crystal, symmetry, method, result
rubidium metatitanate, "Cmcm, No. 63", DFT-HSE06, calculated least direct gap 5.23 eV
MgSn2O3(102) slab, "Pnma, No. 62", DFT-r2SCAN, surface energy 0.50 J/m²